Simulation summary

The (110) surface of FeRh2In [Fm-3m] (8.7 Å film) was studied in PBEsol, where its density of states N(E) averaged over approximately E_F ± 0.2 eV equals 0.547 states/eV per atom, its spin polarization ratio near the Fermi energy equals -47.10 % and its largest atomic spin magnetic moment equals 3.259 μB.